Calculated properties

formula & symmetry & method & remark & result \\
\hline
Ag$_{3}$In & C2/m, monoclinic & r2SCAN & - & colour CIELAB (L*) 90; colour CIELAB (a*) 0.00; colour CIELAB (b*) 2; colour CIELAB (C*) 2 \\
Mg$_{3}$CrN$_{4}$ & Pmn2$_{1}$, orthorhombic & HSE06 & - & calculated least direct gap 3.06 eV; calculated band gap with spin-orbit coupling 2.91 eV \\
C$_{12}$H$_{6}$N$_{4}$O$_{2}$Zn & Pc, monoclinic & r2SCAN+rVV10 & - & electron density of states mass 7.2 m_e; effective density of conduction states at 300 K 4.8e+20 per cm³; distance to the next conduction band 0.03 eV; hole mass 2.1 m_e; hole density of states mass 2.5 m_e; effective density of valence states at 300 K 1e+20 per cm³ \\
Y3Rh2Al9 & Immm & r2SCAN & - & resistivity times mean free path along worst axis 32.2 ×10⁻¹⁶ Ω m² \\
SrRh$_{2}$Ge & Cmcm, orthorhombic & r2SCAN & - & shear modulus 44.9 GPa; Young's modulus 119 GPa; Poisson ratio 0.32; density 7.67 g/cm³; hydrostatic bulk modulus 111 GPa; universal anisotropy index 0.22 \\
RaFeRuO6 & P312 & r2SCAN+U & - & mean Bader charge (Ra) 1.75 e; mean Bader charge (Fe) 1.97 e; mean Bader charge (Ru) 2.14 e; mean Bader charge (O) -0.98 e \\
CuAu$_{3}$Al$_{2}$ & Imma, orthorhombic & r2SCAN & - & nearest neighbours (Au–Al) 2.68 Å; nearest neighbours (Cu–Au) 2.72 Å \\
SmCo2Ge2 & I4/mmm & r2SCAN & - & plasma frequency 3.41 eV; rms Fermi velocity 3.70 ×10⁵ m/s; resistivity times mean free path 16.6 ×10⁻¹⁶ Ω m²; lowest plasma frequency 3.09 eV; highest plasma frequency 3.98 eV; resistivity times mean free path along best axis 12.9 ×10⁻¹⁶ Ω m² \\
RbTlPu$_{2}$Cl$_{8}$ & P2/m, monoclinic & r2SCAN+rVV10 & - & net moment 0.00 μB per atom \\
AgNi(SO$_{4}$)$_{2}$ & C2/m, monoclinic & r2SCAN+U & - & electrons per atom (filled shells, O 2p) 4.9; band centre from the valence band top (filled shells, O 2p) -3.68 eV \\
BaTe$_{2}$ & C2/c, monoclinic & r2SCAN with spin–orbit coupling & - & valence spin splitting 0.00 meV; valence spin splitting coefficient α 0.00 eV Å; conduction spin splitting 0.00 meV; conduction spin splitting coefficient α 0.00 eV Å \\
RbCuCrCl6 & C2 & r2SCAN+U+rVV10 & - & mean electron mass 25.00 electron masses \\
C$_{13}$H$_{18}$N$_{2}$O$_{6}$ & P$\bar{1}$, triclinic & r2SCAN+rVV10 & - & electrons per atom (filled shells, N 2p) 3.7; band centre from the valence band top (filled shells, N 2p) -5.40 eV \\
K$_{2}$MgS$_{2}$ & Ibam, orthorhombic & r2SCAN+rVV10 & - & electron mass (along c) 0.32 m_e; electron mass (along a) 0.33 m_e; electron mass (along b) 0.37 m_e \\
CsCu(SO$_{4}$)$_{2}$ & P$\bar{1}$, triclinic & r2SCAN & - & volume 15.1 Å³ per atom \\
AgP$_{3}$O$_{8}$ & C2/m, monoclinic & r2SCAN & - & distance to the next valence band 0.42 eV \\
C$_{9}$H$_{11}$N$_{3}$O$_{3}$S$_{2}$ & P$\bar{1}$, triclinic & r2SCAN+rVV10 & - & mean electron mass 4.80 electron masses \\
CsBiVCl$_{6}$ & P312, trigonal & r2SCAN+U+rVV10 shifted to the HSE06 gap & - & onset of direct absorption at 1 per μm 3.36 eV; calculated onset above band gap 0.14 eV; onset of direct absorption at 10 per μm 3.78 eV; direct absorption at 589 nm 0.00 per μm; efficiency of an ideal solar cell 0.5 μm thick by direct absorption 1.8 % \\
ScIrCuAl & F$\bar{4}$3m, cubic & r2SCAN & - & energy of formation -0.72 eV per atom \\
CsNpO$_{2}$(CO$_{3}$) & P6$_{3}$/mmc, hexagonal & r2SCAN & - & calculated least direct gap 1.80 eV; calculated band gap with spin-orbit coupling 1.64 eV \\
HfMnAs2 & P-3m1 & r2SCAN & - & volume 19.0 Å³ per atom \\
LaMg$_{7}$Al$_{5}$ & Imm2, orthorhombic & r2SCAN & - & width of hyperbolic range 0.00 eV; mean interband ε2 from 800 to 2500 nm 69 \\
In$_{3}$SbTe$_{2}$ & P$\bar{3}$m1, trigonal & r2SCAN+rVV10 & - & band centre from the Fermi level (filled shells, Sb 5p) -2.79 eV; electrons per atom (filled shells, Te 5s) 1.7; band centre from the Fermi level (filled shells, Te 5s) -11.57 eV; electrons per atom (filled shells, Te 5p) 4.2; band centre from the Fermi level (filled shells, Te 5p) -3.21 eV \\
LiBaHoTe$_{3}$ & Cmcm, orthorhombic & HSE06 & 4f levels left out & calculated band gap 1.52 eV \\